According to PBEsol, a Si(P) center (next to 2 Al and 2 Ga) in Ga3Al5P8 (P3m1, no. 156) (1 out of 16) has a substitution energy of 2.09 eV.
At the optB88-vdW level, the (100) face of polar orthorhombic zirconia (thickness t = 10.5 Å) shows an electron affinity of 3.84 eV. Experimentally, ZrO2 (phase not stated) has an electron affinity of 2.5 eV.
At the PBEsol level, the (110) face of Fe2PtCo (Pmmm, no. 47) (thickness t = 4.2 Å) shows a density of states within about 0.2 eV of the Fermi level of 0.933 states/eV per atom, a spin polarisation near the Fermi level of -55.36 % and a largest spin moment on one atom of 2.940 μB.
According to PBEsol+D3, a Br(Se) center (site 2 of 2) in Al4TeSe2S (P3m1, no. 156) (1 out of 8) (remark: doubtful: the moment doesn't fit the electron count, so bands are partly filled on this k-mesh) has a net spin moment of the cell of 0.778 μB and a largest spin moment on one atom of 0.136 μB.
According to PBEsol, SbAsTa2O8 (P1) has a volume of 13.0 Å³ per atom.
According to PBE, the (10-10) face of CoZn (P6_3/mmc, no. 194) (thickness t = 4.5 Å) has a work function of 4.55 eV.
According to r²SCAN, the (100) face of CuBiOTe (P4/nmm, no. 129) (thickness t = 10.0 Å) has an ionization potential of 3.94 eV.
According to HSE06@PBE, a sheet of Sb2S3 (C2/m) (3 layers) has an electron affinity of 4.67 eV.
According to PBEsol, a neutral Al vacancy (next to 8 Rh) in IrRh4Al5 (P4/m) (30-atom cell, from the pure elements) has a defect formation energy of 2.51 eV.
At the MACE-MPA-0 (machine-learned potential) level, PdPtSi2 (Pmn2_1, no. 31) (remark: without LO-TO splitting) shows a top optical phonon of 349 cm⁻¹.
According to HSE06@PBE, the (10-10) face of 6H-zinc sulfide (thickness t = 10.9 Å) has a calculated band gap of 2.10 eV. Experimentally, bulk ZnS (6H, P63mc) has a band gap of 3.84 eV.
At the GLLB-SC level, HfS3 (P21/m) shows a mean electron mass of 0.66 electron masses.
At the PBE+U level, Pb substituting for Cr in CuCrO2 (C2/m) (1 in 8) shows a calculated widest gap near the Fermi level of 0.928 eV and a calculated gap between filled and empty levels of 0.360 eV. When undoped CuCrO2 (R-3m) is measured, the band gap is 3.2 eV.
According to PBEsol, a neutral V(Ag) center (next to 8 Ag and 4 Au) in AuAg9InSn (P4mm, no. 99) (24-atom host supercell) has a density of states within about 0.4 eV of the Fermi level of 0.303 states/eV per atom.
According to LDA, a neutral Ag vacancy in AgNO2 (Imm2) (32-atom cell, from the pure elements) (remark: doubtful: it includes the strain energy of another functional's geometry) has a defect formation energy of 0.82 eV.
At the r2SCAN+rVV10 level, a Cu(Zn) center (site 2 of 5) in MgZn5S3Te3 (Pm, no. 6) (1 out of 10) (remark: doubtful: it includes the strain energy of another functional's geometry) shows a substitution energy of 1.07 eV.